1. hexagonal ordered ZrSb0.5P0.5 (space group P6_3/mmc), (11-20) surface plane, 7.6 Å film: HSE D(E) averaged from about 0.2 eV below to about 0.2 eV above EF 0.402 states/eV per atom
2. MgB7 (space group C2/m), Sr substituting for Mg (2-fold site), 1 in 8: r2SCAN+SOC (remark: doubtful: it includes the strain energy of another functional's geometry) substitution energy -0.97 eV
3. orthorhombic Sr2SiO4 (space group Fddd), (010) surface plane, 7.6 Å film: HISS calculated energy gap 4.32 eV
4. rhombohedral Cd3PbTa4O14 (space group R-3m): r²SCAN reciprocal of the direction-averaged inverse hole effective mass 1.728 m_e, formation energy referenced to the Fd-3m phases of Pb2Ta2O7 and Cd2Ta2O7 -20.30 meV per atom
5. AgInGeO4 (space group I-4), neutral Ag-on-Ge antisite, 28-atom cell, from the pure elements: GGA-PBEsol energy of formation 6.92 eV
6. tetragonal SrRuGa (space group P4/nmm), (101) surface plane, 7.5 Å film: HSE (remark: doubtful: it includes the strain energy of another functional's geometry) surface formation energy 1.08 J m-2
7. monoclinic ordered Hg0.4Zn0.6Se0.4Te0.6 (space group Cm): HISS+SOC calculated largest gap near EF 0.838 eV, calculated energy separation between the highest filled and lowest empty states 0.838 eV
8. monoclinic ThZrTiO6 (space group Cm), (010) surface plane, 7.8 Å film: HISS ionization energy 7.75 eV
9. tetragonal Ca2AgZn4Ge3 (space group P-4m2), neutral vacant germanium site (Va_{Ge}) (5-fold site), 30-atom cell: r²SCAN mean radial displacement of the defect's first coordination shell (positive outward) -0.123 Å, largest atomic shift in the host crystal 0.170 Å
10. TiHfZrTaSe8 (space group P2/m): r2SCAN+D3(BJ) D(E) averaged from about 0.4 eV below to about 0.4 eV above EF 0.348 states/eV per atom, Voigt–Reuss–Hill shear modulus 26.85 GPa, E_VRH 64.90 GPa, formation energy referenced to the P2/m phases of TiHf2TaSe8 and TiZr2TaSe8 0.213 meV per atom, Voigt-Reuss-Hill Poisson ratio ν_VRH 0.209
11. monoclinic ScZrCoSi2 (space group C2/m): HSE calculated energy gap 0.00 eV
12. Ga6AlInSe4S4 (space group Cm): HSE06+D3(BJ) calculated energy gap 2.03 eV
13. YHOS (space group P21/m), (010) surface, 9.7 Å film: HSE conduction band minimum below the vacuum level 1.64 eV
14. AlB2-type TiB2 (space group P6/mmm), Bi substituting for Ti, 1 in 8: GGA-PBEsol substitution energy 10.05 eV
15. monoclinic Rb3NbSeSTe2 (space group Cm): GGA-PBEsol volume per atom 38.0 Å³/atom
16. monoclinic Al4Ta2C5 (space group C2/m): GGA-PBEsol D(E) averaged from about 0.4 eV below to about 0.4 eV above EF 0.155 states/eV per atom